Simulation summary

## Li2BeSi (space group Imm2)
HSE06 results
calculated VBM–CBM gap: 0.76 eV

## SrAuSn2 (space group Cmcm), (001) surface, 7.0 Å film
r2SCAN results
calculated VBM–CBM gap: 0.00 eV